First-principles data

orthorhombic CsSnBr3 [Pnma] by GLLB-SC => theoretical E_g (GLLB-SC) 1.44 eV